Calculated properties

Q: What does rev-vdW-DF2 give for the step NH3* + O* -> NH2* + OH* over Al-terminated D0₂₃ ZrAl3(110) (remark: this method missed its lab check; the barrier may be too low, as DFT didn't follow the whole path)?
A: The activation barrier with respect to the separately adsorbed reactants is 0.75 eV.

Q: What does rev-vdW-DF2 give for HF* + O* → OH* + F* on Rh(100) (remark: this method missed its lab check; a lower minimum lies just before the saddle; the saddle is mainly another motion than the bond's breaking; the top lies below the separated reactants or products)?
A: The activation barrier with respect to the separately adsorbed reactants is -0.04 eV.